Crystal; Symmetry; Theory; net magnetic moment μ [μB/atom]
NbFeB; Fmmm; PBE; 0.0
SrFe2Ge2O8; P-3; r2SCAN; 0.0
nickel aluminum oxide Ni2AlO4; Fd-3m; AM05; 0.4
BaCoSO; Cmcm; RPBE; 0.7